Simulation summary

N12 predicts that ordered In0.5Sc0.5N in No. 187 has a total energy minus that of the P-3m1 configuration in which 50% of pairs are unlike of 35.29 meV/atom.